SiGe (space group Cm, no. 8), in the SiSn lattice
functional: DFT-PBEsol
density of states within about 0.4 eV of the Fermi energy: 0.080 states/eV per atom

Ni3TaSi2 (space group C2/m, no. 12)
functional: hybrid DFT (HSE06)
density of states within about 0.4 eV of the Fermi energy: 0.366 states/eV per atom

Ti2WZr2C5 (space group R3m, no. 160), R3m configuration, 25% heteroatomic pairs
functional: DFT-PBEsol
density of states within about 0.4 eV of the Fermi energy: 0.258 states/eV per atom
energy measured from that of the R-3m ordering with an unlike-pair fraction of 0%: 5.188 meV per atom

In2PdRh (space group P4/mmm, no. 123), P4/mmm configuration, 67% heteroatomic pairs
functional: hybrid DFT (HSE06)
remark: doubtful
density of states within about 0.4 eV of the Fermi energy: 0.366 states/eV per atom

Co2MnCrZr2 (space group Cmcm, no. 63), -3% (100) biaxial strain
functional: HSEsol
density of states within about 0.4 eV of the Fermi energy: 0.489 states/eV per atom
spin polarization P close to the Fermi level: -12.22 %
largest local magnetic moment (spin contribution): 2.846 μB

AuNi3N (space group Pm-3m, no. 221)
functional: vdW-DF-C09
density of states within about 0.4 eV of the Fermi energy: 1.162 states/eV per atom

Sn2Rh (space group Cmce, no. 64), +1% strain applied along the [100] axis
functional: DFT-PBEsol
remark: doubtful: the average over energy may be far from the value at the Fermi level itself, and can even change the other way
density of states within about 0.4 eV of the Fermi energy: 0.377 states/eV per atom

Ta3WSe8 (space group P-6m2, no. 187)
functional: DFT (LDA)
density of states within about 0.4 eV of the Fermi energy: 0.530 states/eV per atom

AlNb3N2 (space group P63/mmc, no. 194), -2% (0001) biaxial strain
functional: SCAN+rVV10
density of states within about 0.4 eV of the Fermi energy: 0.604 states/eV per atom

AlRu6Ti5 (space group Immm, no. 71)
functional: DFT (r2SCAN)
density of states within about 0.4 eV of the Fermi energy: 0.310 states/eV per atom
arithmetic mean of the Voigt and Reuss shear moduli: 117.3 GPa
E_Hill: 300.8 GPa
νH: 0.282
aggregate compressional wave velocity VP: 6.745 km/s
transverse sound velocity vt of the polycrystalline aggregate: 3.717 km/s

Ir4Ta4LaBa3 (space group I4mm, no. 107)
functional: vdW-DF-cx
density of states within about 0.4 eV of the Fermi energy: 0.927 states/eV per atom

Sn2Ga6Cu3Ca3Si (space group C2, no. 5), at 9 gigapascals
functional: DFT (r2SCAN)
density of states within about 0.4 eV of the Fermi energy: 0.201 states/eV per atom

Mo5Ge3 (space group I4/mcm)
functional: HSEsol
density of states within about 0.4 eV of the Fermi energy: 0.497 states/eV per atom

Ir7NiGe4 (space group C2/m)
functional: optB88-vdW
density of states within about 0.4 eV of the Fermi energy: 0.592 states/eV per atom

InZr6Hf (space group Cmmm, no. 65), Cmmm configuration
functional: hybrid DFT (HSE06)
density of states within about 0.4 eV of the Fermi energy: 0.901 states/eV per atom

CuLaSb2O7Cl (space group P4/mmm, no. 123), at 3 gigapascals
functional: MS0
remark: doubtful: the run may have ended in a false, metastable or unconverged electronic or spin state
density of states within about 0.4 eV of the Fermi energy: 0.213 states/eV per atom
largest local magnetic moment (spin contribution): 0.000 μB

Y3Cd2Al7 (space group R-3m)
functional: vdW-DF2
density of states within about 0.4 eV of the Fermi energy: 0.405 states/eV per atom

NiLu2S4 (space group Fd-3m)
functional: DFT-PBEsol
remark: not the ground state
density of states within about 0.4 eV of the Fermi energy: 0.612 states/eV per atom
spin polarization P close to the Fermi level: -63.16 %
largest local magnetic moment (spin contribution): 1.123 μB

IrCoTi8 (space group P21/m, no. 11), shear strain of +1.5% between the [001] and [100] directions
functional: DFT (LDA)
density of states within about 0.4 eV of the Fermi energy: 1.323 states/eV per atom

NiCo2Fe8Mn (space group Pmm2, no. 25), in the MnFe8Pt2Ni lattice
functional: hybrid DFT (HSE06)
remark: doubtful: the cell isn't fully relaxed
density of states within about 0.4 eV of the Fermi energy: 0.360 states/eV per atom
spin polarization P close to the Fermi level: -34.09 %
largest local magnetic moment (spin contribution): 3.938 μB

Al2Cd5 (space group C2/c, no. 15)
functional: WC
remark: doubtful
density of states within about 0.4 eV of the Fermi energy: 0.353 states/eV per atom

Co3Ru2Si10 (space group R-3m, no. 166), at 2.5 gigapascals
functional: DFT-PBEsol
density of states within about 0.4 eV of the Fermi energy: 0.354 states/eV per atom

Co4WV3Ge4 (space group Pm, no. 6)
functional: DFT (LDA)
density of states within about 0.4 eV of the Fermi energy: 0.890 states/eV per atom

BaVMnP2 (space group C2)
functional: DFT (r2SCAN)
remark: doubtful
density of states within about 0.4 eV of the Fermi energy: 0.458 states/eV per atom
spin polarization P close to the Fermi level: -24.86 %
largest local magnetic moment (spin contribution): 3.856 μB
energy relative to the ordered I-4m2 structure: 57.49 meV per atom

Sn4Rh4La3 (space group Immm, no. 71), in the La3Rh4Ge4 lattice
functional: DFT-PBEsol
density of states within about 0.4 eV of the Fermi energy: 0.593 states/eV per atom

GaCu2BSe4 (space group Ama2, no. 40)
functional: DFT-PBEsol
density of states within about 0.4 eV of the Fermi energy: 0.114 states/eV per atom

AuZnAs (space group F-43m)
functional: DFT-PBEsol
density of states within about 0.4 eV of the Fermi energy: 0.320 states/eV per atom

Gd3ZnO (space group R-3m, no. 166), in the MgGd3O lattice
functional: DFT (r2SCAN)
density of states within about 0.4 eV of the Fermi energy: 0.706 states/eV per atom
arithmetic mean of the Voigt and Reuss shear moduli: 38.48 GPa
E_Hill: 94.70 GPa
elastic modulus C11: 107.8 GPa
elastic modulus C12: 34.78 GPa
elastic modulus C13: 34.40 GPa

Ir4WMo3Zr4Hf4 (space group P-43m, no. 215), +3% (001) biaxial strain, out-of-plane dimension fixed
functional: r²SCAN-L
density of states within about 0.4 eV of the Fermi energy: 0.896 states/eV per atom

MnFeCo2Ge2 (space group Pmc21)
functional: MGGAC
density of states within about 0.4 eV of the Fermi energy: 0.513 states/eV per atom
spin polarization P close to the Fermi level: -30.76 %
largest local magnetic moment (spin contribution): 3.498 μB

PtMn3 (space group P-4m2, no. 115), +4.5% (100) biaxial strain
functional: MS-B86bl
density of states within about 0.4 eV of the Fermi energy: 0.639 states/eV per atom
largest local magnetic moment (spin contribution): 3.456 μB
lab value: unstrained PtMn3 (Cu3Au type, Pm-3m): ordered moment = 3 μB (for Mn, 77 K, atomically ordered)

MoW3Te8 (space group Cc)
functional: r²SCAN+D3(BJ)
density of states within about 0.4 eV of the Fermi energy: 0.239 states/eV per atom
energy relative to the ordered Pm structure: -0.308 meV per atom